Computed values

Q: What does vdW-DF-C09 give for a neutral germanium vacancy (site 1 of 4) in monoclinic GeSi$_2$ [Cm] (36-site supercell, μ_Ge at the Ge-rich limit) (remark: doubtful: it includes the strain energy of another functional's geometry)?
A: The defect formation energy is 3.00 eV.

Q: What does optB86b-vdW give for trigonal FeNiTe$_2$ [P-3m1]?
A: The average DOS within approximately ±0.2 eV of the Fermi level is 0.940 states/eV per atom and the Fermi velocity averaged over the Fermi surface is 3.038 10⁵ m/s.

Q: What does MACE-MPA-0 (machine-learned potential) give for a sulfur dopant on a phosphorus site in zincblende aluminium phosphide [F-43m] (substitution level 1/16)?
A: The energy of substitution is -0.29 eV.

Task: estimate the AM05 result for a silver dopant on a copper site in monoclinic CuAlSiSe$_4$ [C2] (substitution level 1/6) (remark: doubtful).
Answer: average DOS within approximately ±0.4 eV of the Fermi level 0.290 states/eV per atom